First-principles data

## tetragonal Mo5Si3 [I4/mcm]
LDA results
density of states within about 0.4 eV of the Fermi level: 0.662 states/eV per atom

## Zr3NbMg2C2 [P3m1], P3m1 order with 17% unlike pairs
LDA results
density of states within about 0.4 eV of the Fermi level: 0.760 states/eV per atom